According to HSE06@PBE, Li2GeS3 [Cc] (+3.38% shear strain between [001] and [010]) has a theoretical min. direct gap of 3.383 eV.
At the HSE06 level, Al₂GaInO₆ [#8] (-3% (010) biaxial strain) shows a theoretical min. direct gap of 5.050 eV.
At the HSE06@PBE level, Pt₃CaSrO₈ [#160] (uniaxially strained by -2.4% along [112̄0]) shows a theoretical min. direct gap of 2.690 eV.
At the BLYP level, GeSi₇ [#8] (at p = 1 GPa) shows a theoretical min. direct gap of 1.111 eV.